First-principles data

According to vdW-DF3-opt2, the (001) facet of SrPdIn [#62] (8.5 Å film) has a work function Φ of 2.90 eV.
According to WC, MnFe<sub>2</sub>Ni<sub>3</sub> [#123] (remark: doubtful: it includes the strain energy of another functional's geometry) has an E<sub>f</sub> of -0.03 eV/atom.
According to vdW-DF3-opt1, the (110) facet of MgTaIr<sub>2</sub> [#123] (4.2 Å film) has a work function Φ of 4.54 eV.
At the DFT-PBEsol level, La<sub>5</sub>PtZn<sub>4</sub> [#123] shows a N(E) within ~0.2 eV of E<sub>F</sub> of 0.961 states/eV per atom, an arithmetic mean of the Voigt and Reuss shear moduli of 21.51 GPa, a polycrystalline Young's modulus (Hill) of 57.48 GPa, an elastic constant C<sub>11</sub> of 83.62 GPa, an elastic constant C<sub>12</sub> of 49.15 GPa and an elastic constant C<sub>13</sub> of 46.35 GPa.
According to optB88-vdW, the (100) facet of Ti<sub>2</sub>Nb<sub>3</sub>Ru<sub>5</sub> [#12] (19.4 Å film) (remark: doubtful: it includes the strain energy of another functional's geometry) has a γ<sub>surf</sub> of 2.57 J m-2.
At the PET-MAD-S 1.6+D3(BJ) (machine-learned potential) level, ordered LiGaSe<sub>1.5</sub>S<sub>0.5</sub> [#5] shows a volume of 22.0 Å^3/atom.
At the DFT-PBEsol level, the (11-20) facet of ScMoO<sub>2</sub> [#166] (9.1 Å film) (remark: doubtful: the cell isn't fully relaxed) shows a N(E) within ~0.2 eV of E<sub>F</sub> of 0.573 states/eV per atom.
At the DFT (r2SCAN) level, the (10-10) facet of Sc<sub>3</sub>NiAu<sub>2</sub> [#164] (12.1 Å film) shows a N(E) within ~0.2 eV of E<sub>F</sub> of 0.700 states/eV per atom.